(011) orthorhombic RhSbTe surface (Pnma) by r2SCAN -> workfunction 4.86 eV